Q: What does AM05 give for monoclinic ordered Hf0.5Ti0.5Si (C2, No. 5) (remark: doubtful: it includes the strain energy of another functional's geometry)?
A: The mixing enthalpy with respect to Cmcm TiSi and Cmcm HfSi is 26.25 meV atom⁻¹.